DFT results

With GGA-PBE, we obtain for Ti2N [R-3m] a mean density of states in a window of roughly ±0.2 eV centred on EF of 0.795 states/eV per atom and an average Fermi velocity of 3.059 10⁵ m/s.
Calculations on AlC2Mo3 MAX phase (lattice fixed to that of Ta3AlC2) with GGA-PBE yield a mean density of states in a window of roughly ±0.4 eV centred on EF of 0.740 states/eV per atom.